[DFT (r2SCAN)] Si2Ti (Cmcm), vacancy-mediated zirconium diffusion, on Ti's site, paired with a vacancy of Ti, axes a < c < b, rich limits set by the pure elements or spontaneous vacancies, ignoring other compounds (remark: this method missed its lab check; an upper bound; diffusion in real samples may be far faster): activation energy of diffusion with equilibrium vacancies (Ti-rich) = 8.17 eV, activation energy of diffusion with equilibrium vacancies (Si-rich) = 6.76 eV